First-principles data

- Hf3Ti3C2N3 in Cm: r2SCAN meta-GGA E_form -1.50 eV/atom
- KScTe2 in R-3m: r²SCAN+rVV10 E_form -1.49 eV/atom
- Ac₂S₇Si₂ in P2₁/c: r2SCAN meta-GGA E_form -1.63 eV/atom
- ordered Mg₁.₅Zn₇.₅GeF₂₀ in P1: HSE06 hybrid DFT E_form -2.61 eV/atom
- Fe₃Ir₂ in C2/m: r2SCAN meta-GGA E_form -0.09 eV/atom
- O₂Ti in P2₁/m: r2SCAN meta-GGA E_form -3.23 eV/atom; vs lab value: O2Ti (rutile, P42/mnm): formation enthalpy = -944 kJ/mol (298.15 K)
- SrMgO2 in Pnma: r2SCAN meta-GGA E_form -2.87 eV/atom
- Ir₂Os in Immm: r²SCAN+rVV10 E_form 0.00 eV/atom
- chalcopyrite CuGaS2 in I-42d: HSE06 hybrid DFT E_form -0.73 eV/atom
- AgBaO₈S₂ in C2/m: r2SCAN meta-GGA E_form -1.69 eV/atom
- ordered Rb₀.₅Na₀.₅DyO₂ in P6₃/mmc: GGA-PBEsol E_form -2.78 eV/atom
- As₁₀P₄Pd₄Rh₃ in P2₁/c: r2SCAN meta-GGA E_form -0.46 eV/atom
- F₅MgSb in P4/n: r2SCAN meta-GGA E_form -2.94 eV/atom
- SnMoO4F2 in P-1: r²SCAN+rVV10 E_form -2.24 eV/atom
- ordered Na₀.₅Li₁.₅Si₂O₅ in C2/m: r²SCAN+rVV10 E_form -2.81 eV/atom
- ClCrI in Cm: r²SCAN+U+rVV10 E_form -0.92 eV/atom
- IrO₇Sc₃ in C222₁: r²SCAN+rVV10 E_form -2.88 eV/atom
- O₃₂PdSn₈Zn₁₅ in C2/m: HSEsol E_form -1.60 eV/atom
- AlB₃O₆ in C2/m: r²SCAN+rVV10 E_form -2.71 eV/atom
- NbS₂Sn in R3̄m: r²SCAN+rVV10 E_form -0.91 eV/atom
- Au₄C₂Ti₃ in P6₃/mmc: r2SCAN meta-GGA E_form -0.57 eV/atom
- BNb₁₁Si₁₁V in Imm2: r2SCAN meta-GGA E_form -0.59 eV/atom
- Mg₂O₆V₂Zr in Pnma: r²SCAN+U E_form -2.85 eV/atom
- In₃₁IrSb₃₂ in C2: r²SCAN+rVV10 E_form -0.17 eV/atom
- CaCo₂DySi₂ in P4/nmm: r2SCAN meta-GGA E_form -0.59 eV/atom
- OsPt₇Ru₈Sc₁₅Si in Cm: GGA-PBEsol E_form -0.87 eV/atom
- Bi₈Se in P3̄m1: r²SCAN+D4 E_form 0.01 eV/atom
- Ba3Sn2O7 in I4/mmm: r²SCAN+rVV10 E_form -2.64 eV/atom
- ordered Mg₀.₅Cd₀.₅BeS₂ in Pc: r²SCAN+rVV10 E_form -1.20 eV/atom
- Nb₉Pd₉Rh₂₆ in Cm: GGA-PBEsol E_form -0.44 eV/atom
- Ti16B16H in Pmm2, no spin: r2SCAN meta-GGA E_form -0.87 eV/atom
- Lu₂Ru₄WZr in R3̄m: r2SCAN meta-GGA E_form -0.42 eV/atom